Q: What does r2SCAN molecular dynamics give for the O primary knock-on atom (PKA) in Si<sub>2</sub>N<sub>2</sub>O (sinoite-type, c < b < a setting, 2-coordinated by Si, 200-atom cell, T = 0 K, PKA aimed ~3° off a bond axis, towards the bonded neighbour, 3° from the closest bond direction, 84° from c, passing 0.1 Å from the Si atom 1.6 Å ahead)?
A: The maximum excursion d<sub>max</sub> of the primary knock-on atom (PKA) following a recoil of 35.7 eV is 2.45 Å and the maximum excursion d<sub>max</sub> of the primary knock-on atom (PKA) following a recoil of 42.8 eV is 2.98 Å.

Q: What does r2SCAN molecular dynamics give for a recoiling Si atom in SiO2 (α-quartz structure, bonded to 4 O, 180-atom cell at 0 K, kicked along [-0.41 0.18 0.24 -1], 51° from pointing at a bonded neighbour, on a line that passes 1.2 Å from the O atom 1.1 Å ahead)?
A: The maximum excursion d<sub>max</sub> of the primary knock-on atom (PKA) following a recoil of 11.9 eV is 1.68 Å, the maximum excursion d<sub>max</sub> of the primary knock-on atom (PKA) following a recoil of 14.3 eV is 1.76 Å, the maximum excursion d<sub>max</sub> of the primary knock-on atom (PKA) following a recoil of 17.2 eV is 1.92 Å, the maximum excursion d<sub>max</sub> of the primary knock-on atom (PKA) following a recoil of 20.6 eV is 2.12 Å, the maximum excursion d<sub>max</sub> of the primary knock-on atom (PKA) following a recoil of 24.8 eV is 2.39 Å and the maximum excursion d<sub>max</sub> of the primary knock-on atom (PKA) following a recoil of 29.7 eV is 3.22 Å.